Computed values

When the reaction O-[C4H12NSi]* + Mo(NtBu)2(NMe2)2 → O-Mo(NtBu)2(NMe2)* + [C4H12NSi]NMe2 (Mo(NtBu)2(NMe2)2 = bis(tert-butylimido)bis(dimethylamido)molybdenum) at a full inhibitor layer of bis(dimethylamino)dimethylsilane (bound by SiMe2(NMe2)2 + H* → SiC4H12N* + C2H7N; 2.1 per nm²) on amorphous SiO2 with 4.1 OH per 100 Å² of surface (A = 1.45 nm², P = 10 Pa) is calculated with transition-state theory on rev-vdW-DF2//r2SCAN+rVV10 (remark: not checked against measurements; from a constrained structure, not a true saddle; one patch of a glass that a learned potential made; the slab has a lower form; with estimated vibrations), the log10 of the net rate per site in s⁻¹ at 150 °C, for this reaction in the absence of competing ones is -27.1, the log10 of the net rate per site in s⁻¹ at 250 °C, for this reaction in the absence of competing ones is -23.5 and the log10 of the net rate per site in s⁻¹ at 350 °C, for this reaction in the absence of competing ones is -21.0.

When the reaction HfCp2Me2 → C12H15Hf* + H* (by C-H scission; HfCp2Me2 = bis(cyclopentadienyl)dimethylhafnium) on clean W(110) (A = 1.13 nm², P = 10 Pa) is calculated with transition-state theory on rev-vdW-DF2//r2SCAN+rVV10 (remark: this method missed its lab check on sticking probabilities; a higher saddle may lie on the way; a lower path may exist; other bonds change too; the adsorbed molecule has a nearly broken bond; with estimated vibrations), the log10 of the net rate per site in s⁻¹ at 150 °C, for this reaction in the absence of competing ones is -16.1, the log10 of the net rate per site in s⁻¹ at 250 °C, for this reaction in the absence of competing ones is -10.5, the log10 of the net rate per site in s⁻¹ at 350 °C, for this reaction in the absence of competing ones is -6.6 and the log10 of the net rate per site in s⁻¹ at 450 °C, for this reaction in the absence of competing ones is -3.9.

We ran transition-state theory on HSE06-D3(BJ)//r2SCAN+rVV10 on the reaction C4H10N* + H* → BuNH2 at a full inhibitor layer of butylamine (bound by BuNH2 + OH* → C4H10N* + H2O; 4.2 per nm²) on amorphous HfO2 with 6.7 OH per 100 Å² of surface (supercell area of 1.19 nm²) (remark: r2SCAN+rVV10 missed its lab check on layers' densities and losses; one patch of a glass that a learned potential made) and found that its log10 of the net rate per site in s⁻¹ at 150 °C, for this reaction in the absence of competing ones is 5.2, its log10 of the net rate per site in s⁻¹ at 250 °C, for this reaction in the absence of competing ones is 6.7, its log10 of the net rate per site in s⁻¹ at 350 °C, for this reaction in the absence of competing ones is 7.6 and its log10 of the net rate per site in s⁻¹ at 450 °C, for this reaction in the absence of competing ones is 8.3.

When the reaction N-H* + WOCl4 → N-WCl4(OH)* on a-Si3N4 with 4.3 NH2/nm² and 4.3 NH/nm² (A = 1.16 nm², P = 10 Pa) is calculated with transition-state theory on HSE06-D3(BJ)//r2SCAN+rVV10 (remark: r2SCAN+rVV10 missed its lab check on sticking probabilities; includes a surface proton's move; its edge-sharing tetrahedra may be unusually reactive; one patch of a glass that a learned potential made; other bonds change too; the product can fall back, so it assumes a further step that takes 1 s; the slab has a lower form), the log10 of the net rate per site in s⁻¹ at 150 °C, for this reaction in the absence of competing ones is -4.3, the log10 of the net rate per site in s⁻¹ at 250 °C, for this reaction in the absence of competing ones is -3.4, the log10 of the net rate per site in s⁻¹ at 350 °C, for this reaction in the absence of competing ones is -2.8 and the log10 of the net rate per site in s⁻¹ at 450 °C, for this reaction in the absence of competing ones is -2.5.

We ran transition-state theory on r2SCAN+rVV10 on the reaction HfCl4 → HfCl3* + Cl* at a full inhibitor layer of methanethiol (bound by MeSH → CH3S* + ½ H2; 6.3 per nm²), less one molecule per cell, on clean Ru(0001) (A = 1.57 nm², P = 10 Pa) (remark: not checked against measurements; an unconfirmed saddle; the inhibitors move aside, over an unknown barrier; the product can fall back, so it assumes a further step that takes 1 s; with estimated vibrations) and found that its log10 of the net rate per site in s⁻¹ at 150 °C, for this reaction in the absence of competing ones is -1.5, its log10 of the net rate per site in s⁻¹ at 250 °C, for this reaction in the absence of competing ones is -1.1 and its log10 of the net rate per site in s⁻¹ at 350 °C, for this reaction in the absence of competing ones is -0.8.

When the reaction O-H* + MoO2Cl2 → O-MoO2Cl* + HCl at a full inhibitor layer of methanesulfonic acid (bound by MeSO3H + OH* → CH3SO3* + H2O; 3.6 per nm²), less one molecule per cell, on amorphous Al2O3 with 7.2 OH per 100 Å² of surface (A = 1.11 nm², P = 10 Pa) is calculated with transition-state theory on ωB97M-V//r2SCAN+rVV10 (remark: not checked against measurements; one patch of a glass that a learned potential made; the slab has a lower form; with estimated vibrations), the log10 of the net rate per site in s⁻¹ at 250 °C, for this reaction in the absence of competing ones is -1.4, the log10 of the net rate per site in s⁻¹ at 400 °C, for this reaction in the absence of competing ones is -1.2 and the log10 of the net rate per site in s⁻¹ at 550 °C, for this reaction in the absence of competing ones is -1.0.